Computed values

## ordered Mg₀.₇₅Hg₀.₂₅O (Cmmm)
PBEsol results
formation energy: -2.0 eV atom⁻¹

## Hf₃TiCN₃ (Pmm2)
HSE06 results
remark: doubtful: the k-mesh, or the interpolation on it, may be too coarse
near-Fermi-level density of states (DOS, window half-width ≈ 0.2 eV): 0.266 states/eV per atom

## Sn₃Ge₃Se₂Te₄ (Cm), pressurized to 1.5 GPa
rVV10 results
remark: without LO-TO splitting
ω_max(Γ): 161 cm-1

## GaAlSSe₂ (Cc), -1.5% biaxial strain parallel to (001)
HSE06 results
lowest optical phonon frequency at Γ (imaginary shown as negative): 67.13 cm-1

## Cu2TeS (Cmc21)
PBEsol results
remark: without LO-TO splitting
ω_max(Γ): 304 cm-1

## MoNiAs (P6̄2m)
PBEsol results
c44: 99.23 GPa
ν_VRH: 0.331
aggregate compressional wave velocity VP: 6.020 km/s
transverse elastic wave velocity in the polycrystal: 3.028 km/s
Debye temperature ΘD from the average sound velocity: 428.2 K

## Zr₂ZnN (P6₃/mmc)
revTPSS results
near-Fermi-level density of states (DOS, window half-width ≈ 0.2 eV): 0.467 states/eV per atom

## CdZn3S2Se2 (Amm2)
r2SCAN results
formation energy: -0.9 eV atom⁻¹

## K₂GeAs₂ (Ibam)
r2SCAN results
frequency of the highest optical mode at Γ in the computed cell: 271.8 cm-1

## HfAgNiAl (P6₃mc)
MACE-MPA-0 (machine-learned potential) results
formation energy: -0.3 eV atom⁻¹

## SrInAlSe4 (P4/nbm)
TASK results
harmonic mean of the directional hole effective masses: 0.918 m_e

## KNaLiSb (R3m)
PET-OMat-S (machine-learned potential) results
remark: without LO-TO splitting
ω_max(Γ): 287 cm-1